r²SCAN predicts that a (110)-oriented ScAuAg surface (#123) (slab thickness = 9.9 Å) has an average nearest-neighbor distance of 2.851 angstrom, a slab thickness d between the centres of the outermost atoms of 7.642 angstrom and a shortest interatomic distance of 2.829 angstrom.
HSE predicts that a (110)-oriented surface of magnesium dicarbide (MgC₂) (#136) (slab thickness = 8.3 Å) has an ionization potential of 7.2 eV.
r²SCAN predicts that Mg₄PdZn₂ (#166) has a unit-cell edge length a of 4.539 angstrom and a c lattice constant of 21.73 angstrom.
r²SCAN predicts that the (100) surface of GaAl4AsSb4 (Imm2) (4.3 Å film) has an electron affinity of 3.7 eV.
HSEsol predicts that the (100) surface of Ti2Ag (I4/mmm) (4.4 Å film) has a computed energy band gap of 0.0 eV.
r2SCAN+D3(BJ) gives a nanosheet of HfZrS₂Se₂ (#11) (4-layer stack) an ionization potential of 6.2 eV.
HSE12s gives Ga₇SeN₈ (#8) (two solute atoms near each other) a computed max. energy gap near EF of 1.998 eV and a computed HOMO-LUMO energy gap ΔEHL of 1.998 eV.
HISS gives a (001)-oriented scheelite lutetium orthoniobate surface (slab thickness = 5.4 Å) a computed energy band gap of 6.7 eV.
vdW-DF predicts that RuWNiCuAl4 (Fmm2) (remark: doubtful: it includes the strain energy of another functional's geometry) has a formation enthalpy of -0.3 eV/atom.
GGA-PBEsol predicts that TiTa₂Si₂ (#127) has a bulk modulus K of 205 GPa.
TASK predicts that Sb(Se) (site 3 of 3) in K₂TeSe₃ (#14) (on 1 of 12 sublattice sites) has a M_tot per cell of 1 Bohr magnetons and a maximum site-projected spin moment of 0.142 Bohr magnetons.
GGA-PBEsol predicts that Ca2BiPO6 (Cmc21) has a Debye temperature ΘD from the average sound velocity of 349.4 K.
r²SCAN gives Mn₄VPtC₂ (#71) a density of states within about 0.4 eV of the Fermi energy of 0.975 states/eV per atom, a G_VRH of 159.0 GPa, a Young's modulus (Voigt–Reuss–Hill average) of 407.6 GPa, a VRH Poisson's ratio of 0.282, an isotropic aggregate VP of 7.183 km s⁻¹ and a polycrystalline transverse sound velocity of 3.957 km s⁻¹.
PET-MAD-S 1.6 (machine-learned potential) predicts that MgLaAgIn (#216) has a bulk modulus K of 54 GPa.
HSE predicts that As(Sb) (5-fold site) in Sr₂Rh₄BiSb₃ (#21) (on 1 of 9 sublattice sites) has a density of states within about 0.4 eV of the Fermi energy of 0.470 states/eV per atom.
HSE12s gives v(Ba)× in BaAg₂InSe₄ (#121) (calculated in a cell of 32 atoms) (remark: doubtful: the average over energy may be far from the value at the Fermi level itself, and can even change the other way) a density of states within about 0.4 eV of the Fermi energy of 0.269 states/eV per atom.
r2SCAN+SOC predicts that W(Hf) (3-fold site) in Sc₂Hf₃N₄ (#164) (on 1 of 12 sublattice sites) has a density of states within about 0.4 eV of the Fermi energy of 0.256 states/eV per atom.
HSE predicts that MgLa₂SiO₆ (#87) has a cell volume per atom of 11 Å^3/atom.
r²SCAN gives chalcopyrite MgGeSb₂ a computed energy band gap of 0.7 eV.
vdW-DF-cx predicts that Zn(Ag) in La₄Au₃Ag (#6) (on 1 of 4 sublattice sites) (remark: doubtful: it includes the strain energy of another functional's geometry) has a ΔE_sub of 0.0 eV.
GGA-PBEsol predicts that a thin film exposing the (110) face of Nb₂WMo (thickness ≈ 9 Å) has a density of states within about 0.2 eV of the Fermi energy of 0.900 states/eV per atom.
r²SCAN predicts that Sb(Se) (next to 1 In and 3 Zn) in Zn₃InAlSe₆ (#146) (on 1 of 18 sublattice sites) has a unit-cell edge length a of 6.960 angstrom, a c lattice constant of 19.85 angstrom, an average distance from the dopant site to its 4 nearest neighbors of 2.653 angstrom and a volume change per atom of 1.747 %.
r²SCAN gives the (11-20) surface of Ta4GaGeC2 (P-6m2) (7.9 Å film) a density of states within about 0.2 eV of the Fermi energy of 0.458 states/eV per atom.
MACE-MPA-0 (machine-learned potential) predicts that Cl(S) (site 4 of 4) in Cd₅ZnS₆ (#146) (on 1 of 12 sublattice sites) has a ΔE_sub of 0.0 eV.
r²SCAN predicts that VMoIr₆ (#187) has a formation enthalpy of -0.5 eV/atom.
GGA-PBEsol predicts that a (100)-oriented In₃Ga₂As₅ surface (#5) (slab thickness = 18.7 Å) has an electron affinity of 3.8 eV.
HSE predicts that a (11-20)-oriented TlCrOsO₆ surface (#149) (slab thickness = 5.1 Å) has an ionization potential of 7.2 eV.
PBEsol+DMFT gives Ta(Zr) in Mg₂ZrNi₉ (#166) (on 1 of 4 sublattice sites) a largest lasting magnetic moment of any d shell in the paramagnetic regime of 0.145 Bohr magnetons and a largest instantaneous d-electron local moment of 1.015 Bohr magnetons.
HSE predicts that Sb(B)× in GaBPSb (#156) (pure-element reservoirs, 36-atom supercell) (remark: doubtful: it includes the strain energy of another functional's geometry) has an energy of formation of 3.1 eV.
PET-MAD-S 1.6 (machine-learned potential) predicts that Pd₈Bi₃P (#8) (remark: doubtful: it relaxed to a cell whose proportions differ from the given one's by over 8%) has a cell volume per atom of 18 Å^3/atom.
PBEsol+D3(BJ) predicts that Sb(As)× (site 2 of 2) in Ga₃Al₄As₂Sb₅ (#1) (pure-element reservoirs, 28-atom supercell) (remark: doubtful: it includes the strain energy of another functional's geometry) has an energy of formation of 0.3 eV.
HISS predicts that Mn(Cr) in VCr₂AlB₄ (#47) (on 1 of 8 sublattice sites) has a density of states within about 0.4 eV of the Fermi energy of 0.206 states/eV per atom.